SrAg2Ga (R-3m), -0.8% uniaxial strain along [1-100]
functional: DFT (PBEsol)
remark: without LO-TO splitting
highest zone-center phonon: 178 cm-1

rhombohedral NbW₆ (R-3m, #166)
functional: DFT (PBEsol)
volume: 15.9 Å³/atom

monoclinic SrRuO₄F (C2/m, #12)
functional: r2SCAN meta-GGA
magnetic moment: 0.14 μB/atom

Ga3AlN4 (R3m)
functional: vdW-DF-cx
volume: 11.4 Å³/atom

orthorhombic germanium oxide (GeO₂) (Ima2, #46), +2% axial strain in the [100] direction
functional: r2SCAN meta-GGA
lattice constant c: 5.067 Å
density: 3.043 g/cm³
mean transverse strain: -1.439 %
lab value: unstrained GeO2 (phase not stated): density 4.28 g/cm³

tetragonal K₂HgSnSe₄ (I-42m, #121), under biaxial strain of +3% in the (001) plane, other dimensions fixed
functional: HSE06 hybrid DFT
lowest optical phonon at the zone centre (negative if imaginary): 36.87 cm⁻¹

monoclinic NaAuPbSe₂ (P2/c, #13)
functional: DFT (PBEsol)
lowest optical phonon at the zone centre (negative if imaginary): 39.58 cm⁻¹
mean electronic relative permittivity: 9.323
long-wavelength refractive index (mean over directions): 3.053

monoclinic CsAgCdO₂ (C2/m, #12)
functional: DFT (PBEsol)
lowest optical phonon at the zone centre (negative if imaginary): -26.77 cm⁻¹

tetragonal MnSnN₂ (I-42d, #122)
functional: LAK
remark: not the ground state
calculated band gap: 0.00 eV

monoclinic TiSi₃C₄ (Cm, #8)
functional: r2SCAN meta-GGA
calculated band gap: 1.67 eV

rhombohedral SnSbSe₃ (R-3, #148)
functional: SevenNet-0+D3(BJ) (machine-learned potential)
remark: doubtful: it relaxed to a cell whose proportions differ from the given one's by over 8%; without LO-TO splitting
highest zone-center phonon: 172 cm-1

tetragonal ordered Zr₀.₅Ti₁.₅Ge (I4mm, #107)
functional: DFT (PBEsol)
bulk modulus: 135 GPa

RbAgTiF6 (P312)
functional: DFT (PBEsol)
lowest optical phonon at the zone centre (negative if imaginary): 17.27 cm⁻¹
mean electronic relative permittivity: 2.300
long-wavelength refractive index (mean over directions): 1.517

tetragonal Ba₂Sr₂Bi₂O (I4/mmm, #139)
functional: HSE12+SOC
bulk modulus: 37 GPa

trigonal PtSi₄C₄Sn (P3m1, #156), under biaxial strain of +0.5% in the (11-20) plane
functional: r2SCAN meta-GGA
lattice constant a: 3.195 Å
lattice constant c: 14.57 Å
density: 6.137 g/cm³
mean distance to the nearest neighbour: 1.938 Å
shortest distance from C to its first shell of neighbours: 1.841 Å
longest distance from C to its first shell of neighbours: 1.955 Å

tetragonal LaRh₂Zn₂B (P4/mmm, #123)
functional: r2SCAN meta-GGA
lattice constant a: 4.132 Å
lattice constant c: 5.758 Å
density: 8.213 g/cm³
mean distance to the nearest neighbour: 2.379 Å